DFT results

- amorphous InGaZnO4 of low density (5.24 g/cm³), O atom (bonded to 2 In and 1 Ga; 3.68 Å from the defect) at an O vacancy holding one H (charge -1; as H on metal; the missing O was bonded to 2 In and 2 Zn; nearest metals In at 1.5 Å, In at 2.1 Å, Zn at 2.5 Å, Zn at 2.6 Å and Ga at 3.9 Å): r²SCAN (remark: not checked against measurements; a learned potential made the glass; metals trap two of the electrons, and in HSE06 such forms are almost never as stable as charge +1; without the cell's charged background, about 0.2 eV higher per unit of positive charge; with the core hole its sign may differ) initial-state O 1s core-level shift (CLS) from the mean O binding energy in the defect-free film -0.65 eV, initial-state O 1s core-level shift (CLS) from the same atom's binding energy in the pristine structure 0.03 eV